Computed values

compound	symmetry	functional	net magnetic moment μ [μB/atom]
tetragonal Cs3AuCdH4	I4/mcm	r2SCAN+rVV10	0.00
BaMg(CO3)2	R-3c	r2SCAN meta-GGA	0.00